[r2SCAN+rVV10] BCl3 on the fluorinated (0001) surface of wurtzite ZnO, bridging F density 5.6 nm⁻², associative (non-dissociative) adsorption at 0.92 nm⁻² (remark: the slab has an unscreened polarization field; a bond of the surface opens): deformation energy of the surface = 1.38 eV, deformation energy of the adsorbate = 1.82 eV, interaction energy of the deformed adsorbate and surface = -5.50 eV, nonlocal dispersion term of the adsorption energy = -0.34 eV, zero-point energy change on adsorption = 0.04 eV, highest harmonic wavenumber of the adsorbate = 998 cm-1
[r2SCAN+rVV10] EtOH adsorbed on amorphous Si3N4 with 4.3 F and 4.3 NH per nm², associative (non-dissociative) adsorption at 0.86 nm⁻² (remark: one small patch, and a learned potential made the glass; the surface is metastable, as it has a lower form): deformation energy of the surface = 0.59 eV, deformation energy of the adsorbate = 0.10 eV, interaction energy of the deformed adsorbate and surface = -1.44 eV, nonlocal dispersion term of the adsorption energy = -0.24 eV
[r2SCAN+rVV10] ZrCl4 on alpha-Al2O3(0001) bearing 5.1 singly coordinated OH and 5.1 bridging OH per nm², associative (non-dissociative) adsorption at 0.73 nm⁻² (remark: a bond of the surface opens): deformation energy of the surface = 0.81 eV, deformation energy of the adsorbate = 1.11 eV, interaction energy of the deformed adsorbate and surface = -3.98 eV, nonlocal dispersion term of the adsorption energy = -0.51 eV, zero-point energy change on adsorption = 0.03 eV, highest harmonic wavenumber of the adsorbate = 370 cm-1
[r2SCAN+rVV10] HBr on OH/H-terminated AlN(10-10), one OH per top Al and one H per top N, associative (non-dissociative) adsorption at 1.08 nm⁻² (remark: the surface is metastable, as it has a lower form; at best metastable, as a reacted form is lower in r2SCAN+rVV10): deformation energy of the surface = 0.03 eV, deformation energy of the adsorbate = 0.00 eV, interaction energy of the deformed adsorbate and surface = -0.30 eV, nonlocal dispersion term of the adsorption energy = -0.14 eV, zero-point energy change on adsorption = 0.04 eV, highest harmonic wavenumber of the adsorbate = 2585 cm-1
[r2SCAN+rVV10] hexafluorobutadiene adsorbed on 4H-SiC(0001), with one H on each top Si atom, associative (non-dissociative) adsorption at 1.02 nm⁻²: deformation energy of the surface = 0.00 eV, deformation energy of the adsorbate = 0.06 eV, interaction energy of the deformed adsorbate and surface = -0.41 eV, nonlocal dispersion term of the adsorption energy = -0.31 eV
[r2SCAN+rVV10] pyridine adsorbed on a free monolayer of MoSe2, associative (non-dissociative) adsorption at 0.66 nm⁻²: deformation energy of the surface = 0.00 eV, deformation energy of the adsorbate = 0.00 eV, interaction energy of the deformed adsorbate and surface = -0.47 eV, nonlocal dispersion term of the adsorption energy = -0.32 eV
[r2SCAN+rVV10] acetic acid adsorbed on GaN(10-10), with one NH2 on each top Ga and one H on each top N, coverage 1.01 per nm², intact (remark: at best metastable, as a reacted form is lower in r2SCAN+rVV10): deformation energy of the surface = 0.32 eV, deformation energy of the adsorbate = 0.50 eV, interaction energy of the deformed adsorbate and surface = -1.67 eV, nonlocal dispersion term of the adsorption energy = -0.23 eV
[r2SCAN+rVV10] Si2H6 on chlorinated monoclinic HfO2(-111) with 2.3 terminal and 6.9 bridging Cl per nm², associative (non-dissociative) adsorption at 0.76 nm⁻²: deformation energy of the surface = 0.00 eV, deformation energy of the adsorbate = 0.00 eV, interaction energy of the deformed adsorbate and surface = -0.29 eV, nonlocal dispersion term of the adsorption energy = -0.22 eV
[r2SCAN+rVV10] MoCl5 adsorbed on hydroxylated β-Ga2O3(010), with 5.8 terminal OH and 5.8 bridging OH per nm², coverage 0.73 per nm², intact (remark: at best metastable, as a reacted form is lower in r2SCAN+rVV10; a bond of the surface opens): deformation energy of the surface = 3.57 eV, deformation energy of the adsorbate = 1.52 eV, interaction energy of the deformed adsorbate and surface = -7.43 eV, nonlocal dispersion term of the adsorption energy = -0.53 eV, zero-point energy change on adsorption = 0.03 eV, highest harmonic wavenumber of the adsorbate = 401 cm-1